First-principles data

RPBE gives the Si adatom on CuAl₂-structured Hf₂Si(110) with Hf termination (most stable rearrangement of the surface atoms found with 1×1 periodicity) (remark: the same calculation in r2SCAN missed its lab check on pure metals' adatoms; this form of the face wouldn't be stable in equilibrium; the path runs obliquely to this direction) an E_m (∥ [11̄1̄]) of 0.90 eV, an E_f + E_m, diffusion ∥ [11̄1̄], stoichiometric, 300 °C of 1.09 eV, a barrier height for migration crosswise to [11̄1̄] of 0.90 eV and an activation energy for diffusion perpendicular to [11̄1̄] (formation + migration), stoichiometric crystal at 300 °C of 1.09 eV. r2SCAN meta-GGA predicts that Cᵢ migration in HfSiO₄ [I4₁/amd] (path: the lowest for long-range travel along one line, charge -2) (remark: not checked against measurements) has a migration barrier E_m of 1.28 eV. DFT (PBEsol) gives diffusion of the Co vacancy along the coincidence interface of Si-terminated CoSi2(111) with N-terminated wurtzite AlN(000-1) (domain-matched at 9:13 surface unit cells, 13.9° twist, AlN carrying strains of 0.7% and 0.7%) (remark: the same calculation in r2SCAN missed its lab check; an idealized interface) an activation energy for migration along [1̄01] of 2.31 eV, an activation energy for migration along [12̄1] of 2.59 eV, a lowest-direction migration energy relative to bulk of -0.25 eV and a migration barrier in the easiest direction minus the bulk's, plus the segregation energy of -1.33 eV. DFT (PBEsol) predicts that Bᵢ migration in β-Si₃N₄ (path: the lowest for long-range travel along one line, charge -1) (remark: not checked against measurements) has a migration barrier E_m of 0.95 eV. DFT (PBEsol) gives Naᵢ migration in tetragonal rutile SnO₂ (path: the lowest for long-range travel along one line, charge +1) (remark: not checked against measurements) a migration barrier E_m of 0.23 eV, a pressure derivative of the migration barrier, dE_m/dP of 1.1 Å^3, a strain derivative of the migration barrier for biaxial strain in the (001) plane (tensile positive) of -27 meV/% and a strain derivative of the migration barrier for uniaxial stress along [100] (tensile strain positive) of -5 meV/%. r2SCAN meta-GGA predicts that Niᵢ migration in MoN [Pnma] (axes b < c < a) (remark: not checked against measurements; the perfect host can distort, which makes this less sure) has an E_m along [010] of 2.47 eV, a migration barrier in all three dimensions of 2.85 eV and a highest saddle-point energy along the Ni diffusion path relative to bulk Ni of 7.28 eV. DFT (PBEsol) gives the Sc adatom on CsCl-structured ScAl(100) with Al termination (most stable termination, unreconstructed) (remark: the same calculation in r2SCAN missed its lab check on pure metals' adatoms; its lowest form is Sc on Al's site plus Al adatom) a diffusion barrier E_m of 0.76 eV, a ΔE_f + ΔE_m for diffusive transport, stoichiometric crystal at 300 °C of 1.61 eV and a saddle-point energy relative to the unreconstructed defect of 0.74 eV. RPBE predicts that the Ru vacancy on the (101̄0) surface of hcp Ru (in a larger cell of 165 sites, ideal cut, lowest-energy termination) (remark: the same calculation in r2SCAN missed its lab check on pure metals' adatoms) has an E_m (∥ [010]) of 1.44 eV and a barrier height for migration crosswise to [010] of 1.44 eV. optB86b-vdW on r2SCAN geometries predicts that vacancy-mediated migration of Ti in NiAl [Pm3̄m] (replacing aluminum, with an aluminum-site vacancy as its partner) (remark: not checked against measurements; an upper bound; activation energies built on it missed their lab check) has a migration barrier in all three dimensions of 1.83 eV and a highest saddle-point energy for solute jumps, relative to the most stable solute–vacancy pair of 1.76 eV. RPBE gives a vacant Si site on the Si-terminated (110) facet of ZrSi₂ in the C49 structure (most stable rearrangement of the surface atoms found with 1×1 periodicity) (remark: the same calculation in r2SCAN missed its lab check on pure metals' adatoms; this form of the face wouldn't be stable in equilibrium) an E_m (∥ [001]) of 0.64 eV, a hopping barrier along [001] measured from the deepest metastable state on the hop path of 0.37 eV and a barrier height for migration crosswise to [001] of 0.80 eV. r2SCAN meta-GGA gives vacancy-mediated migration of Co in Ta₂N [P3̄1m] (replacing tantalum, with a tantalum-site vacancy as its partner) (remark: not checked against measurements; a lower path may be missing; activation energies built on it missed their lab check) a migration energy in the (001) plane of 3.22 eV, an upper bound on the barrier to 3D long-range migration, E_m of 3.34 eV and a highest saddle-point energy for solute jumps, relative to the most stable solute–vacancy pair of 1.45 eV. r2SCAN meta-GGA predicts that vacancy-mediated migration of Li in RuAl [Pm3̄m] (replacing aluminum, with an aluminum-site vacancy as its partner) (remark: not checked against measurements; a structure wasn't relaxed in its final electronic state; an upper bound; activation energies built on it missed their lab check) has a migration barrier in all three dimensions of 3.21 eV and a highest saddle-point energy for solute jumps, relative to the most stable solute–vacancy pair of 2.82 eV. optB86b-vdW on r2SCAN geometries gives Siᵢ migration in TaN [P6̄m2] (remark: not checked against measurements) a migration energy in the (001) plane of 2.60 eV, an upper bound on the barrier to 3D long-range migration, E_m of 4.39 eV, a highest saddle-point energy along the Si diffusion path relative to bulk Si of 11.23 eV, an energy of the true interstitial relative to the lowest-energy configuration, in which it occupies a host site of 1.39 eV and an E_m for the direct interstitial mechanism, solute never residing on a host site of 1.21 eV. DFT (PBEsol) predicts that an Ir vacancy in the (210) surface of fcc Ir (bulk-truncated surface, enlarged supercell with 180 sites) (remark: the same calculation in r2SCAN missed its lab check on pure metals' adatoms; this ideal face wouldn't be stable in equilibrium) has an E_m (∥ [001]) of 1.58 eV and a barrier height for migration crosswise to [001] of 1.58 eV. DFT (PBEsol) gives diffusion of the Si vacancy along the (101) twin boundary in C54 TiSi2 (in the a<b<c setting) (remark: not checked against measurements) an activation energy for migration along [010] of 1.55 eV, an activation energy for migration along [1̄01] of 0.80 eV, a lowest-direction migration energy relative to bulk of 0.32 eV and a migration barrier in the easiest direction minus the bulk's, plus the segregation energy of -1.08 eV. HSE06 hybrid DFT predicts that interstitial vanadium diffusion in quartz (SiO₂) [P3₂21] (path: the lowest for long-range travel along one line, charge +2) (remark: not checked against measurements) has a migration barrier E_m of 0.48 eV and a pressure derivative of the migration barrier, dE_m/dP of 2.9 Å^3. r2SCAN meta-GGA predicts that diffusion of the Co self-interstitial along the coincidence interface of CoAl(110) with Si-terminated 3C-SiC(111) (domain-matched at 8:11 surface unit cells, 12.4° twist, SiC carrying strains of 3.1% and -3.3%) (remark: this method missed its lab check; an idealized interface; the host has moments that may be an artifact; not relaxed in its magnetic state; the interface was relaxed in a higher electronic state) has an activation energy for migration along [001] of 2.30 eV, an activation energy for migration along [11̄0] of 2.03 eV, a lowest-direction migration energy relative to bulk of 1.45 eV and a migration barrier in the easiest direction minus the bulk's, plus the segregation energy of -3.52 eV. RPBE predicts that the Os adatom on CsCl-structured OsAl(111) with Al termination (most stable termination, unreconstructed) (remark: the same calculation in r2SCAN missed its lab check on pure metals' adatoms; this ideal face wouldn't be stable in equilibrium; uses lower magnetic states in which it wasn't relaxed) has a diffusion barrier E_m of 1.57 eV. r2SCAN meta-GGA gives N migration by the vacancy mechanism in β-Ga2O3 [C2/m] (path: the lowest for long-range travel along one line, on O's site, paired with a vacancy of O, charge -1) (remark: not checked against measurements) a migration barrier E_m of 3.92 eV. r2SCAN meta-GGA gives vacancy-mediated migration of Ag in TiAl₃ [I4/mmm] (replacing aluminum, with an aluminum-site vacancy as its partner) (remark: not checked against measurements; activation energies built on it missed their lab check) a migration energy in the (001) plane of 1.24 eV, an upper bound on the barrier to 3D long-range migration, E_m of 1.92 eV and a highest saddle-point energy for solute jumps, relative to the most stable solute–vacancy pair of 1.24 eV. r2SCAN meta-GGA gives atomic Al adsorbed on the Al/Cu-terminated surface of (201̄)-oriented C2/m CuAl (ideal cut, cell with β = 125°) (remark: this method missed its lab check on pure metals' adatoms; another, rearranged cut of this plane is lower; this ideal face wouldn't be stable in equilibrium) an E_m (∥ [01̄0]) of 0.73 eV and a barrier height for migration crosswise to [01̄0] of 1.36 eV. r2SCAN meta-GGA predicts that vacancy-mediated migration of Mo in Ti [P6₃/mmc] (replacing titanium, with a titanium-site vacancy as its partner) (remark: not checked against measurements; a lower path may be missing) has a migration barrier in all three dimensions of 0.39 eV and a highest saddle-point energy for solute jumps, relative to the most stable solute–vacancy pair of 0.39 eV. RPBE predicts that an Rh vacancy in the (311) surface of fcc Rh (without surface reconstruction) (remark: the same calculation in r2SCAN missed its lab check on pure metals' adatoms) has an E_m (∥ [01̄1]) of 1.14 eV, a defect formation energy plus migration barrier in the [01̄1] direction of 1.54 eV, a barrier height for migration crosswise to [01̄1] of 1.47 eV and a diffusion activation energy (formation + migration) across [01̄1] of 1.87 eV. r2SCAN meta-GGA predicts that vacancy-mediated migration of Mn in HfN [Fm3̄m] (replacing nitrogen, with a nitrogen-site vacancy as its partner) (remark: not checked against measurements; activation energies built on it missed their lab check) has a migration barrier in all three dimensions of 2.46 eV and a highest saddle-point energy for solute jumps, relative to the most stable solute–vacancy pair of 1.87 eV.